Simulation summary

diamond cubic silicon [#227], (Sn(Si) + Nᵢ) complex, net spin 0 μB at charge +1 and 1 μB at charge 0 | r2SCAN + one-dimensional multiphonon theory with HSE06 coupling (remark: other routes probably dominate; such values missed their lab check badly, and real capture can be far faster) | direct NMP hole capture cross section, 300 K, charge state 0 1.4e-17 cm²
H-terminated Ge(111) (one H per top Ge atom) with 2.4 H per nm² replaced by Br, reaction H(surface) + 1/2 Br2(g) → Br(surface) + 1/2 H2(g), 1.25 nm² cell | HSE06//r2SCAN+rVV10 (remark: r2SCAN+rVV10 missed its lab check on metals) | ΔEr averaged over coverage from 0 to this value -1.24 eV
TiN(111) with NH adsorbed at 100% of the lattice positions that the next N atoms would occupy, intact adsorbed RuO4, coverage 1.08 per nm² | r2SCAN on r2SCAN+rVV10 geometries (remark: an idealized termination; a bond of the surface opens) | work function Φ of the adsorbate/substrate system 4.86 eV
clean Ta(110), C atom (in C2H5; bonded to 2 H and C, and to 3 Ta of the surface) of reacted ZnEt2 (split into C2H5Zn (on Ta) and C2H5 (on Ta)), coverage 0.81 per nm² | RPBE ΔSCF on r2SCAN+rVV10 geometries (remark: not checked against measurements; other products may be lower) | core-level C 1s binding-energy shift (relative to C bonded to 2 H, C and Zn in gaseous ZnEt2, after adding the adsorbate-free surface's work function) -0.19 eV
hafnon (hafnium silicate), (B(Si) + Si(Hf)) complex, charge 0, spin 1/2, about C1 symmetry, nucleus: B with 3 O at 1.38 to 1.39 Å, part of the defect, 3.07 Å from the atom with the most spin | HSE06 hybrid DFT (remark: a lower, rearranged state exists; in a test radical the isotropic part was over 25% off the all-electron value) | smallest-magnitude ¹¹B A-tensor principal component -0.78 MHz | intermediate-magnitude principal value of A(¹¹B) -0.81 MHz | largest-magnitude principal value of A(¹¹B) 1.27 MHz | core polarisation term of the ¹¹B isotropic HFCC 0.02 MHz
Ag adatom on Pt(100) | DFT (PBEsol) (remark: the same calculation in r2SCAN+rVV10 missed its lab check on barriers) | hopping barrier along the easiest diffusion direction 0.597 eV | surface exchange barrier 1.011 eV
α-quartz silica [#154], (As(Si) + Sn(Si)) complex, charge 0, spin 1/2, about C1 symmetry, nucleus: Si with 4 O at 1.60 to 1.63 Å, 3.18 Å from the atom with the most spin | HSE06 hybrid DFT (remark: this charge is never the stable one; the isotropic part lacks core polarization) | isotropic hyperfine interaction with the ²⁹Si nucleus -6.21 MHz | anisotropic HF interaction constant b for ²⁹Si (defined by A∥ = a + 2b) -2.20 MHz
clean Ir(111), O atom (bonded to C and Ti, and to Ir of the surface; one of 3 alike) of intact adsorbed Ti(OiPr)4, coverage 0.63 per nm² | PBEsol ΔSCF on r2SCAN+rVV10 geometries (remark: not checked against measurements) | core-level O 1s binding-energy shift (relative to O bonded to C and Ti in gaseous Ti(OiPr)4, after adding the adsorbate-free surface's work function) 0.71 eV
reaction MoCp(CO)2(NO)* + O* → Mo(CO)2(NO)* + cyclo[CH(O)CHCHCHCH]* on Mo(321) precovered with 10.8 O per nm², 1.67 nm² cell | r2SCAN+rVV10//rev-vdW-DF2 (remark: the same calculation in rev-vdW-DF2 missed its lab check on clean surfaces' barriers; the surface itself rearranges; the layer rearranges into a higher form than its reference, and a lower one may exist; only an estimate, as no saddle converged; the clean surface's cell may differ in width; the clean surface's value is doubtful) | TS energy shift, covered minus clean surface, gas-referenced 3.39 eV
hexagonal gallium nitride (GaN) [#186], interstitial Be at the threading mixed (a+c) dislocation, Burgers vector 1/3⟨11-23⟩, line along [0001], glide plane (1-100), lowest core structure found, one defect per 10.4 Å of line | r2SCAN meta-GGA (remark: not checked against measurements) | Fermi level above the bulk VBM at which the defect at the core changes between charge states +2 and 0 1.04 eV
a-Ga-Zn-O (cation ratio Ga:Zn = 1:2), Zn atom (bonded to 4 O; 2.95 Å from the defect) at interstitial H (charge -1; as a hydroxyl; nearest metals Zn at 2.4 Å, Zn at 2.4 Å, Zn at 2.4 Å, Zn at 2.7 Å and Ga at 2.9 Å) | r2SCAN meta-GGA (remark: such values missed their lab check; a learned potential made the glass; it may ionize in a larger cell; metals trap two of the electrons, and in HSE06 such forms are almost never as stable as charge +1; includes a lasting rearrangement of the glass; the sign means little, as η is near 1) | C_Q (e²qQ/h) of ⁶⁷Zn -11.5 MHz | quadrupole asymmetry parameter η 0.97
wurtzite AlN with Ca on 16.7% of the cation sites and Zr on 16.7% of the cation sites, (0001) film at +3% biaxial strain, one quasi-random Al32Ca8Zr8N48 cell, uniform polarization reversal through the layered hexagonal structure | r2SCAN meta-GGA (remark: the same calculation in r2SCAN+rVV10 missed its lab check; real films switch at far lower fields) | Ec,int from the path's maximum slope, forward direction 18.0 MV/cm | Ec (intrinsic, max. path slope, backward) 17.7 MV/cm